DFT results

ordered LaTe0.75S0.25 (space group Cmmm)
functional: r²SCAN+rVV10
field gradient Vzz (S): -0.46 ×10²¹ V/m²
field gradient's asymmetry (S): 0.26
quadrupole coupling size (S): 0.771 MHz
highest NQR line (S): 0.390 MHz

HfAsS (space group Immm)
functional: DFT-r2SCAN
electrons per atom (filled shells, Hf 5d): 2.8
electrons per atom (filled shells, As 4s): 1.6
band centre from the Fermi level (filled shells, As 4s): -10.99 eV
electrons per atom (filled shells, As 4p): 3.6
band centre from the Fermi level (filled shells, As 4p): -3.16 eV
electrons per atom (filled shells, S 3p): 4.6

Hf6ZnSe2 (space group P-62m)
functional: DFT-r2SCAN
states at the Fermi level: 0.39 per eV per atom

Ba3Ag2Zn2Sb4 (space group P-3m1)
functional: r²SCAN+rVV10
field gradient Vzz (Ag): 18.8 ×10²¹ V/m²
field gradient's asymmetry (Ag): 0.00
field gradient Vzz (Zn): -0.97 ×10²¹ V/m²
field gradient's asymmetry (Zn): 0.00
quadrupole coupling size (Zn): 2.86 MHz
highest NQR line (Zn): 0.857 MHz